With DFT-LDA, we obtain for GaAlIn₂P₃As (No. 38) a volume of 22.8 Å³/atom. Calculations on SeS₂ (No. 5) (P1 atomic arrangement with 33% mixed pairs) with PET-OMAD-S+D3(BJ) (machine-learned potential) (remark: doubtful: it relaxed to a cell whose proportions differ from the given one's by over 8%) yield a volume of 20.7 Å³/atom.